1. HfWSe5 [I4mm]: PBE atomic volume 40.8 A^3/atom
2. Al2 La1 Lu1 O6 [Pmma, no. 51]: PBE+D3(BJ) conduction-band effective mass 0.70 m₀
3. Al1 As2 Ga1 [P3m1, no. 156], (0001) biaxial strain, ε = +1%: PBEsol lowest zone-centre optic mode frequency (negative when imaginary) 60.36 cm⁻¹
4. monoclinic hafnium(IV) oxide [P2₁/c, no. 14]: r2SCAN energy relative to the fluorite phase -83.71 meV atom⁻¹
5. Sr3HfCr2O9 [C2/m]: PBE+U formation energy per atom -3.00 eV/atom
6. Hg2AsI [R3m]: PBE+D3(BJ) atomic volume 34.0 A^3/atom
7. Hg1 O3 Ta1 [Pm-3m, no. 221]: vdW-DF formation energy per atom -2.25 eV/atom
8. Ga2 In2 Se1 Te3 [Fmm2, no. 42], under uniaxial strain of +4.5% in the [010] direction, other dimensions fixed: PBE strain energy Es 5.470 meV atom⁻¹, uniaxial stress (tension positive) 1.263 GPa
9. K1 Na1 Se1 [P4/nmm, no. 129]: LDA (VWN) direction-averaged hole mass mh (harmonic mean) 2.366 m₀
10. Al1 As3 In2 [I-4m2, no. 119], keeping the In₂AlP₃ lattice: r2SCAN calculated band gap 1.50 eV
11. T2-V₅B₂Si, under uniaxial strain of +2% in the [110] direction, other dimensions fixed: r2SCAN density of states within about 0.4 eV of the Fermi energy 0.412 states/eV per atom, strain energy Es 6.398 meV atom⁻¹, uniaxial stress (tension positive) 9.023 GPa
12. Zr2Ti3N5 [I4/mmm], +1.5% biaxial strain in the (001) plane: PBE atomic volume 11.1 A^3/atom